DFT-r2SCAN predicts that TaFeCoSn (space group F-43m) has a real part of the dielectric function at 633 nm of 26 and an imaginary part of the dielectric function at 633 nm of 31.